First-principles data

According to r2SCAN+rVV10, an unsupported 5-cation-layer ZrO2 (111) slab cleaved from the cubic Fm-3m phase (at -3% biaxial strain, bare, held to its symmetry) (remark: not checked against measurements; keeps its phase only while its symmetry is held; the k-mesh can miss a band edge) has a bulk-referenced electron affinity (average of the two surfaces) of 3.50 eV.
At the HSE06 on r2SCAN+rVV10 geometries level, a free-standing (112) film of 8 cation layers cut from tetragonal (P42/nmc) Hf0.5Zr0.5O2 (indexed on a 3.6 × 3.6 × 5.2 Å cell, Hf and Zr in alternate planes, at -1.5% biaxial strain, bare) (remark: not checked against measurements; the k-mesh can miss a band edge) shows an electron affinity from the bulk band edge for the surface with the higher vacuum level of 1.97 eV and a bulk-referenced electron affinity (lower-vacuum-level side) of 1.92 eV.
According to HSE06 on r2SCAN+rVV10 geometries, a free-standing (110) slab of tetragonal (P42/nmc) HfO2 with 6 cation layers (indexed in a 3.6 × 3.6 × 5.2 Å basis, double-sided HCl adsorption, 2 per side per 26 Å² cell) (remark: not checked against measurements; it may have no barrier to the lower form; sensitive to the arrangement of H; only metastable; the k-mesh can miss a band edge) has a bulk-referenced electron affinity (average of the two surfaces) of 3.42 eV.